First-principles data

[GGA-PBEsol] SrMoF6 (space group #87): formation energy = -2.99 eV/atom
[HSEsol] LiBaP (space group #194), (11-20) face, 6.7 Å thin film: electron affinity = 2.52 eV